First-principles data

layered hexagonal MgMoN2, applied [0001]–[11-20] shear of +4.5% / PBEsol / E_strain 10.84 meV per atom / shear stress 8.047 GPa